First-principles data

hexagonal vanadium carbide [P-6m2] by GW (G₀W₀@PBE) → calculated band gap 0.0 eV; vs experiment: VC (NaCl type, Fm-3m): band gap 0 eV (a metal, no gap)
cubic Cs3AsF6 [Fm-3m] by HSE06 hybrid DFT → calculated band gap 5.4 eV
tetragonal BaYAlO4 [I4mm], on the lattice of BaLaAlO4 by r2SCAN meta-GGA → calculated band gap 3.9 eV
orthorhombic CrMoAs2 [Pmc21] by r2SCAN meta-GGA → calculated band gap 0.0 eV